Simulation summary

Within ωB97M-V//ωB97X-D3(BJ), the gas-phase protolysis Mo(CH2CHCH2)Cp(CO)2 + (CH3)3CNH2 → Mo((CH3)3CNH)Cp(CO)2 + CH3CHCH2 is found to have a quantum tunnelling correction factor at 100 °C from the Eckart model for the highest transition state of 2.7, a quantum tunnelling correction factor at 200 °C from the Eckart model for the highest transition state of 1.8, a quantum tunnelling correction factor at 300 °C from the Eckart model for the highest transition state of 1.5 and a quantum tunnelling correction factor at 400 °C from the Eckart model for the highest transition state of 1.3. Within r²SCAN+rVV10, Hf0.75Zr0.25O2 in the tetragonal P42/nmc structure with Gd replacing 12.5% of the cations, charge-balanced by vacancies on 3.12% of the O sites (stress-free, Hf21Zr7Gd4O62 SQS supercell, one configuration) (remark: nearer to cubic than to tetragonal) is found to have a crystal volume per cation-sublattice site of 33.62 Å³.